Q: What does HSE06 give for substitutional N on the O site complexed with substitutional N on the O site in monoclinic HfO₂ [P2₁/c] (charge +2, spin 1, on the O site with 3 Hf at a mean 2.08 Å and the O site with 3 Hf at a mean 2.08 Å, about C1 symmetry, nucleus: Hf with 5 O at 2.01 to 2.16 Å and 2 N at 2.22 to 2.35 Å, 2.22 Å from the atom with the most spin) (remark: the isotropic part lacks core polarization)?
A: The A_iso(¹⁷⁷Hf) is -15.7 MHz and the ¹⁷⁷Hf anisotropic hyperfine parameter b (A∥ = a + 2b) is 4.79 MHz.